Q: What does r2SCAN+rVV10 give for a surface F atom (bonded to Si, and to Ta of the adsorbate; 0.2 Å above the adsorbate-free surface's top heavy atom) beside intact adsorbed Ta(NMe2)5 on F–Si(100)(2×1) with one Si–F bond per dimer atom (coverage 0.85 × 10¹⁴ cm⁻²) (remark: at best metastable, as a reacted form is lower)?
A: The bond length F-Si is 1.93 Å and the bond length F-Ta (to the adsorbate) is 2.26 Å.

Task: estimate the r2SCAN+rVV10 result for a surface F atom (bonded to Si of the adsorbate; 0.7 Å above the adsorbate-free surface's top heavy atom) beside reacted SiMe3Cl (split into C3H9FSi (with F from the slab, with no bond to the surface) and Cl (on Zn)) on fluorinated wurtzite ZnO(0001), with 5.6 bridging F per nm² (coverage 0.92 × 10¹⁴ cm⁻²) (remark: the slab has an unscreened polarization field; other products may be lower).
Answer: bond length F-Si (to the adsorbate) 1.66 Å

Task: estimate the r2SCAN+rVV10 result for an F atom (bonded to Si, and to Ir of the surface) of intact adsorbed SiMe3F on p(2×2)-O/Ir(111) (0.25 ML, fcc hollow) (coverage 0.98 × 10¹⁴ cm⁻²).
Answer: bond length F-Si 1.65 Å, bond length F-Ir (to the surface) 2.36 Å and height above the adsorbate-free surface's top heavy atom 1.1 Å